DFT results

| crystal | space group | case | theory | remark | DOS within ~0.2 eV of E_F [states/eV per atom] |
|---|---|---|---|---|---|
| hexagonal LaAuGe | P63mc | ε_[0001] = +1.6%, uniaxial | DFT-PBEsol | doubtful | 0.227 |